At the PBEsol level, LiAgH₂O₂ [Pma2, orthorhombic] shows an a-axis length of 5.700 Å, a unit-cell parameter b of 6.697 Å, a unit cell dimension c of 2.906 Å, a ρ_calc of 4.455 g/cm^3, a ⟨dNN⟩ of 1.338 Å and a minimum first-shell distance around Li of 1.949 Å.
According to PBEsol, Ag₅CuSn₂ [Pm, monoclinic] (under uniaxial strain of -1% in the [100] direction) has an a-axis length of 4.996 Å, a unit-cell parameter b of 4.716 Å, a unit cell dimension c of 5.924 Å, a ρ_calc of 9.997 g/cm^3, a ⟨dNN⟩ of 2.837 Å and a minimum first-shell distance around Sn of 2.805 Å.